First-principles data

Mo–O bond cleavage in MoO$_2$(OH)-OMoO$_2$OH (MoO$_3$ cluster model) by HO$_2$⁻ in aqueous solution with the anion's O–O bond left intact, 3 additional explicit H₂O, etchant at 1 mol L⁻¹, path starting with binding of the new group at the metal center | ωB97M-V/SMD//B3LYP-D4 (remark: this method missed its lab check; the vibrations don't confirm a saddle; the metal has fewer neighbors than in many solids, so may react far more easily than its film; the metal may hold too few waters; ωB97M-V's barriers on metals are below measured ones; forms with a further bridge, which can be much lower, were left out) | ΔG‡ component at 25 °C from the electronic energy in vacuum 81.6 kJ mol⁻¹ | continuum solvation contribution to ΔG‡ at 25 °C -21.6 kJ mol⁻¹ | zero-point vibrational energy (ZPVE) contribution to the Gibbs energy of activation at 25 °C -10.3 kJ mol⁻¹ | thermal enthalpy correction to ΔG‡ (excluding ZPE) at 25 °C -0.1 kJ mol⁻¹ | entropic component of the activation free energy (−TΔS, 25 °C) 0.2 kJ mol⁻¹
the aqueous oxidation of the Si-Ge bond of Si(GeH3)(OH)2-GeH3 (a cluster model of SiGe) by H2SO5, 3 further explicit waters, etchant at 1 mol/L, its parts already together, one-step oxidation | ωB97M-V/SMD//B3LYP-D4 (remark: this method missed its lab check; a structure keeps a stray imaginary mode; ωB97M-V's barriers for Ge and SiGe are far above those from measured etch rates) | ΔG‡ component at 25 °C from the electronic energy in vacuum 20.7 kJ mol⁻¹ | continuum solvation contribution to ΔG‡ at 25 °C 23.1 kJ mol⁻¹ | zero-point vibrational energy (ZPVE) contribution to the Gibbs energy of activation at 25 °C -1.2 kJ mol⁻¹ | thermal enthalpy correction to ΔG‡ (excluding ZPE) at 25 °C 0.4 kJ mol⁻¹ | entropic component of the activation free energy (−TΔS, 25 °C) 54.6 kJ mol⁻¹
aqueous cleavage of the Al-O bond of Al(OH)2(H2O)-OSi(OH)3 (a cluster model of a silicate of Al) by two HF, via initial addition of the incoming ligand to the metal, 1 M etchant as a preformed complex, 3 added explicit waters | ωB97M-V/SMD//B3LYP-D4 (remark: this method missed its lab check; the metal has fewer neighbors than in many solids, so may react far more easily than its film; the metal may hold too few waters; ωB97M-V's barriers on metals are below measured ones; forms with a further bridge, which can be much lower, were left out) | ΔG‡ component at 25 °C from the electronic energy in vacuum 71.3 kJ mol⁻¹ | continuum solvation contribution to ΔG‡ at 25 °C -12.2 kJ mol⁻¹ | zero-point vibrational energy (ZPVE) contribution to the Gibbs energy of activation at 25 °C -16.3 kJ mol⁻¹ | thermal enthalpy correction to ΔG‡ (excluding ZPE) at 25 °C -2.4 kJ mol⁻¹ | entropic component of the activation free energy (−TΔS, 25 °C) 4.0 kJ mol⁻¹
H$_3$PO$_4$-assisted hydrolysis of the Si–N bond in the silicon nitride cluster model Si(NH$_2$)F$_2$-NHSiH$_3$ in aqueous solution, 1 M etchant, 3 more waters treated explicitly, associative channel | ωB97M-V/SMD//B3LYP-D4 (remark: this method missed its lab check; probably overstates the barrier, as another protonated group would leave first; ωB97M-V's Si-N barriers are far below those from measured etch rates) | ΔG‡ component at 25 °C from the electronic energy in vacuum 99.7 kJ mol⁻¹ | continuum solvation contribution to ΔG‡ at 25 °C -32.0 kJ mol⁻¹ | zero-point vibrational energy (ZPVE) contribution to the Gibbs energy of activation at 25 °C -3.5 kJ mol⁻¹ | thermal enthalpy correction to ΔG‡ (excluding ZPE) at 25 °C 0.6 kJ mol⁻¹ | entropic component of the activation free energy (−TΔS, 25 °C) -2.9 kJ mol⁻¹
Si–Si bond oxidation by H$_2$O$_2$ in the presence of NH$_3$ in water (SiH(SiH$_3$)$_2$-SiH$_3$ cluster model of Si), extra explicit H2O: 3, etchant: 1 M and preassociated, oxidation: multistep | ωB97M-V/SMD//B3LYP-D4 (remark: this method missed its lab check) | ΔG‡ component at 25 °C from the electronic energy in vacuum 61.0 kJ mol⁻¹ | continuum solvation contribution to ΔG‡ at 25 °C -39.1 kJ mol⁻¹ | zero-point vibrational energy (ZPVE) contribution to the Gibbs energy of activation at 25 °C 8.6 kJ mol⁻¹ | thermal enthalpy correction to ΔG‡ (excluding ZPE) at 25 °C -1.1 kJ mol⁻¹ | entropic component of the activation free energy (−TΔS, 25 °C) 58.0 kJ mol⁻¹
Si-Si bond cleavage in SiH$_2$(OH)-SiH$_3$ (a cluster model of silicon) by F⁻ in aqueous solution, 1 M etchant, 3 more waters treated explicitly, associative channel | ωB97M-V/SMD//B3LYP-D4 (remark: this method missed its lab check) | ΔG‡ component at 25 °C from the electronic energy in vacuum -85.6 kJ mol⁻¹ | continuum solvation contribution to ΔG‡ at 25 °C 73.0 kJ mol⁻¹ | zero-point vibrational energy (ZPVE) contribution to the Gibbs energy of activation at 25 °C 8.0 kJ mol⁻¹ | thermal enthalpy correction to ΔG‡ (excluding ZPE) at 25 °C -2.3 kJ mol⁻¹ | entropic component of the activation free energy (−TΔS, 25 °C) 55.2 kJ mol⁻¹
the aqueous cleavage of the Si-O bond of Si(OH)3-OH by NH2OH (by its O), 3 further explicit waters, etchant at 1 mol/L, associative path | ωB97M-V/SMD//B3LYP-D4 (remark: this method missed its lab check) | ΔG‡ component at 25 °C from the electronic energy in vacuum 0.6 kJ mol⁻¹ | continuum solvation contribution to ΔG‡ at 25 °C 13.7 kJ mol⁻¹ | zero-point vibrational energy (ZPVE) contribution to the Gibbs energy of activation at 25 °C 5.3 kJ mol⁻¹ | thermal enthalpy correction to ΔG‡ (excluding ZPE) at 25 °C -3.5 kJ mol⁻¹ | entropic component of the activation free energy (−TΔS, 25 °C) 59.0 kJ mol⁻¹
wet-etch step in which aqueous HF$_2$⁻ breaks the Si-H bond of SiGe (modeled as the cluster Si(GeH$_3$)$_2$(SiH$_3$)-H), 1 M etchant, 3 more waters treated explicitly, associative channel | ωB97M-V/SMD//B3LYP-D4 (remark: this method missed its lab check) | ΔG‡ component at 25 °C from the electronic energy in vacuum -27.2 kJ mol⁻¹ | continuum solvation contribution to ΔG‡ at 25 °C 59.8 kJ mol⁻¹ | zero-point vibrational energy (ZPVE) contribution to the Gibbs energy of activation at 25 °C -0.3 kJ mol⁻¹ | thermal enthalpy correction to ΔG‡ (excluding ZPE) at 25 °C 2.3 kJ mol⁻¹ | entropic component of the activation free energy (−TΔS, 25 °C) 52.0 kJ mol⁻¹
OH⁻-induced Si–H bond rupture in SiH(SiH$_3$)$_2$-H (a molecular model of silicon) in aqueous media, 1 M etchant, 6 more waters treated explicitly, associative channel | ωB97M-V/SMD//B3LYP-D4 (remark: this method missed its lab check) | ΔG‡ component at 25 °C from the electronic energy in vacuum 12.4 kJ mol⁻¹ | continuum solvation contribution to ΔG‡ at 25 °C 11.2 kJ mol⁻¹ | zero-point vibrational energy (ZPVE) contribution to the Gibbs energy of activation at 25 °C -4.0 kJ mol⁻¹ | thermal enthalpy correction to ΔG‡ (excluding ZPE) at 25 °C 1.7 kJ mol⁻¹ | entropic component of the activation free energy (−TΔS, 25 °C) 47.8 kJ mol⁻¹
aqueous cleavage of the Si-N bond of Si(OH)3-NHSiH3 (a cluster model of silicon nitride) by NH2OH (by its O), 1 M etchant, 3 more waters treated explicitly, associative channel | ωB97M-V/SMD//B3LYP-D4 (remark: this method missed its lab check; ωB97M-V's Si-N barriers are far below those from measured etch rates) | ΔG‡ component at 25 °C from the electronic energy in vacuum 25.7 kJ mol⁻¹ | continuum solvation contribution to ΔG‡ at 25 °C -17.0 kJ mol⁻¹ | zero-point vibrational energy (ZPVE) contribution to the Gibbs energy of activation at 25 °C 15.4 kJ mol⁻¹ | thermal enthalpy correction to ΔG‡ (excluding ZPE) at 25 °C -3.8 kJ mol⁻¹ | entropic component of the activation free energy (−TΔS, 25 °C) 60.7 kJ mol⁻¹
aqueous Si-O scission with H$_3$PO$_4$ as the etching species (Si(OSiH$_3$)F$_2$-OSiH$_3$ cluster for SiO$_2$), 1 M etchant, 3 more waters treated explicitly, associative channel | ωB97M-V/SMD//B3LYP-D4 (remark: this method missed its lab check) | ΔG‡ component at 25 °C from the electronic energy in vacuum -101.4 kJ mol⁻¹ | continuum solvation contribution to ΔG‡ at 25 °C 87.1 kJ mol⁻¹ | zero-point vibrational energy (ZPVE) contribution to the Gibbs energy of activation at 25 °C 9.7 kJ mol⁻¹ | thermal enthalpy correction to ΔG‡ (excluding ZPE) at 25 °C -4.5 kJ mol⁻¹ | entropic component of the activation free energy (−TΔS, 25 °C) 68.8 kJ mol⁻¹
aqueous cleavage of the Si-Cl bond of Si(OSiH3)2(OH)-Cl (a cluster model of SiO2 with leftover Cl) by acid hydrolysis with H3O⁺, 1 M etchant, 3 more waters treated explicitly, associative channel | ωB97M-V/SMD//B3LYP-D4 (remark: this method missed its lab check; probably too high, as the hydronium must stay beside the bond) | ΔG‡ component at 25 °C from the electronic energy in vacuum 90.7 kJ mol⁻¹ | continuum solvation contribution to ΔG‡ at 25 °C -98.6 kJ mol⁻¹ | zero-point vibrational energy (ZPVE) contribution to the Gibbs energy of activation at 25 °C 12.9 kJ mol⁻¹ | thermal enthalpy correction to ΔG‡ (excluding ZPE) at 25 °C -8.1 kJ mol⁻¹ | entropic component of the activation free energy (−TΔS, 25 °C) 72.6 kJ mol⁻¹
aqueous cleavage of the Ge-Si bond of Ge(OSiH3)3-SiH3 (a cluster model of SiGe under its native oxide) by HF, explicit solvation by 3 extra waters, 1 molar etchant, direct channel, not via an adduct | ωB97M-V/SMD//B3LYP-D4 (remark: this method missed its lab check; ωB97M-V's barriers for Ge and SiGe are far above those from measured etch rates) | ΔG‡ component at 25 °C from the electronic energy in vacuum 135.0 kJ mol⁻¹ | continuum solvation contribution to ΔG‡ at 25 °C 10.7 kJ mol⁻¹ | zero-point vibrational energy (ZPVE) contribution to the Gibbs energy of activation at 25 °C -2.9 kJ mol⁻¹ | thermal enthalpy correction to ΔG‡ (excluding ZPE) at 25 °C -0.4 kJ mol⁻¹ | entropic component of the activation free energy (−TΔS, 25 °C) 53.8 kJ mol⁻¹
aqueous cleavage of the Si-N bond of Si(OH)3-NH2 (a cluster model of silicon nitride) by NH2OH (by its O), 1 M etchant, 3 more waters treated explicitly, associative channel | ωB97M-V/SMD//B3LYP-D4 (remark: this method missed its lab check; ωB97M-V's Si-N barriers are far below those from measured etch rates) | ΔG‡ component at 25 °C from the electronic energy in vacuum 0.4 kJ mol⁻¹ | continuum solvation contribution to ΔG‡ at 25 °C -29.0 kJ mol⁻¹ | zero-point vibrational energy (ZPVE) contribution to the Gibbs energy of activation at 25 °C 22.4 kJ mol⁻¹ | thermal enthalpy correction to ΔG‡ (excluding ZPE) at 25 °C -5.3 kJ mol⁻¹ | entropic component of the activation free energy (−TΔS, 25 °C) 61.9 kJ mol⁻¹
aqueous cleavage of the Si-N bond of SiH-NH at a corner of the cage Si4(NH)6, whose other corners bear H (a cluster model of silicon nitride) by acid hydrolysis with H3O⁺, 1 M etchant, 3 more waters treated explicitly, associative channel | ωB97M-V/SMD//B3LYP-D4 (remark: this method missed its lab check; rough, as its top isn't a saddle; ωB97M-V's Si-N barriers are far below those from measured etch rates) | ΔG‡ component at 25 °C from the electronic energy in vacuum 64.9 kJ mol⁻¹ | continuum solvation contribution to ΔG‡ at 25 °C -52.1 kJ mol⁻¹ | zero-point vibrational energy (ZPVE) contribution to the Gibbs energy of activation at 25 °C -3.7 kJ mol⁻¹ | thermal enthalpy correction to ΔG‡ (excluding ZPE) at 25 °C 2.5 kJ mol⁻¹ | entropic component of the activation free energy (−TΔS, 25 °C) -6.1 kJ mol⁻¹
wet chemical oxidation of the Si-Si bond of Si(SiH$_3$)F$_2$-SiH$_3$ (Si cluster model) with aqueous Br$_2$, microsolvated by 3 additional waters, 1 mol/L etchant, concerted oxidation | ωB97M-V/SMD//B3LYP-D4 (remark: this method missed its lab check) | ΔG‡ component at 25 °C from the electronic energy in vacuum -17.7 kJ mol⁻¹ | continuum solvation contribution to ΔG‡ at 25 °C 31.8 kJ mol⁻¹ | zero-point vibrational energy (ZPVE) contribution to the Gibbs energy of activation at 25 °C 5.8 kJ mol⁻¹ | thermal enthalpy correction to ΔG‡ (excluding ZPE) at 25 °C -1.6 kJ mol⁻¹ | entropic component of the activation free energy (−TΔS, 25 °C) 58.5 kJ mol⁻¹